First-principles data

DFT (PBEsol) gives AuGe2 (space group C2/c) (remark: doubtful) a ρ_calc of 10.40 g/cc.

DFT (r2SCAN) predicts that Li3TaTe4 (space group P-43m) has a ρ_calc of 4.040 g/cc, a mean nearest-neighbour (NN) spacing of 2.689 Å, a unit-cell edge length a of 6.640 Å and a mean bond length between the Li site and its 4 nearest neighbours of 2.801 Å.

DFT (r2SCAN) predicts that CaCu2Ge2 (space group I4/mmm) has a ρ_calc of 6.020 g/cc, a mean nearest-neighbour (NN) spacing of 2.580 Å, a unit-cell edge length a of 4.120 Å, a cell length c of 10.15 Å and a mean bond length between the Cu site and its 4 nearest neighbours of 2.433 Å. In the lab, it shows a = 4.139, c = 10.232 Å (ThCr2Si2 type).

hybrid DFT (HSE06) gives Cu2ZnSiSeSTe2 (space group Cm) a ρ_calc of 5.236 g/cc, a mean nearest-neighbour (NN) spacing of 2.348 Å, a unit-cell edge length a of 7.978 Å, a b-axis length of 8.188 Å, a cell length c of 6.934 Å and a conventional unit cell angle β of 124.7 deg.

hybrid DFT (HSE06) gives Rb2Pt (space group Fm-3m) a ρ_calc of 4.787 g/cc, a mean nearest-neighbour (NN) spacing of 3.455 Å, a unit-cell edge length a of 7.978 Å and a mean bond length between the Rb site and its 4 nearest neighbours of 3.455 Å.

DFT (r2SCAN) gives ZrW5N6 (space group P-3m1) a ρ_calc of 14.43 g/cc, a mean nearest-neighbour (NN) spacing of 2.154 Å, a unit-cell edge length a of 3.261 Å, a cell length c of 13.68 Å and a mean bond length between the W site and its 6 nearest neighbours of 2.184 Å.

DFT (r2SCAN) gives Rb3VO4 (space group P-43m) a ρ_calc of 3.403 g/cc, a mean nearest-neighbour (NN) spacing of 2.121 Å, a unit-cell edge length a of 5.659 Å and a mean bond length between the Rb site and its 4 nearest neighbours of 2.776 Å.

DFT (r2SCAN) gives ScNb3Zr2 (space group P-62m) a ρ_calc of 6.776 g/cc, a mean nearest-neighbour (NN) spacing of 3.046 Å, a unit-cell edge length a of 5.309 Å, a cell length c of 5.080 Å and a mean bond length between the Nb site and its 12 nearest neighbours of 3.081 Å.

DFT (r2SCAN) predicts that Sr2CdO2ClBr (space group I4mm) has a ρ_calc of 4.953 g/cc, a mean nearest-neighbour (NN) spacing of 2.524 Å, a unit-cell edge length a of 4.329 Å, a cell length c of 15.56 Å and a mean bond length between the Cd site and its 4 nearest neighbours of 2.165 Å.

DFT (r2SCAN) gives ZnPbAs2 (space group I-42d) a ρ_calc of 6.578 g/cc, a mean nearest-neighbour (NN) spacing of 2.530 Å, a unit-cell edge length a of 5.949 Å, a cell length c of 12.05 Å and a mean bond length between the Pb site and its 4 nearest neighbours of 2.720 Å.

DFT (r2SCAN) gives MgRuIrAl (space group F-43m) a ρ_calc of 10.27 g/cc, a mean nearest-neighbour (NN) spacing of 2.625 Å, a unit-cell edge length a of 6.063 Å and a mean bond length between the Al site and its 8 nearest neighbours of 2.625 Å.

DFT (r2SCAN) predicts that HfZr3Pt8 (space group Immm) has a ρ_calc of 16.01 g/cc, a mean nearest-neighbour (NN) spacing of 2.796 Å, a unit-cell edge length a of 4.905 Å, a b-axis length of 8.681 Å, a cell length c of 9.808 Å and a mean bond length between the Pt site and its 10 nearest neighbours of 2.863 Å.

DFT (r2SCAN) gives LaPtNiZn (space group R3m) a ρ_calc of 9.724 g/cc, a mean nearest-neighbour (NN) spacing of 2.604 Å, a unit-cell edge length a of 4.301 Å, a cell length c of 14.64 Å and a mean bond length between the Pt site and its 10 nearest neighbours of 2.801 Å.

DFT (r2SCAN) predicts that Zr5W (space group C2/m) has a ρ_calc of 8.094 g/cc, a mean nearest-neighbour (NN) spacing of 2.892 Å, a unit-cell edge length a of 11.14 Å, a b-axis length of 3.430 Å, a cell length c of 7.328 Å and a conventional unit cell angle β of 110.3 deg.

r2SCAN+D3(BJ) predicts that Se (space group C2/m) has a ρ_calc of 4.526 g/cc, a mean nearest-neighbour (NN) spacing of 2.159 Å, a unit-cell edge length a of 11.38 Å, a b-axis length of 8.033 Å, a cell length c of 5.604 Å and a conventional unit cell angle β of 115.1 deg. When Se (hexagonal, P3121) is measured, the density is 4.8 g/cm³ (300 K).

DFT (r2SCAN) predicts that BaRuCuGe2 (space group I-4m2) has a ρ_calc of 6.943 g/cc, a mean nearest-neighbour (NN) spacing of 2.629 Å, a unit-cell edge length a of 4.027 Å, a cell length c of 13.19 Å and a mean bond length between the Cu site and its 4 nearest neighbours of 2.424 Å.